Computed values

According to rev-vdW-DF2//r²SCAN+rVV10, the reaction [C5H9O2]* + Ru(EtCp)2 → EtCp* + [C5H9O2]Ru(EtCp) (Ru(EtCp)2 = bis(ethylcyclopentadienyl)ruthenium) at a full inhibitor layer of pivalic acid (bound by tBuCOOH + OH* → C5H9O2* + H2O; 0.7 per nm²) on methylated amorphous SiO2 (a model of SiOCH), with 2.8 Si-CH3 and 1.4 OH per nm² (1.45 nm² cell) (remark: not checked against measurements; a higher saddle may lie on the way; from a constrained structure, not a true saddle; one patch of a glass that a learned potential made; the slab may have a lower form) has an ETS relative to the separated reactants of 3.54 eV and an activation barrier relative to the adsorbed state of 4.22 eV.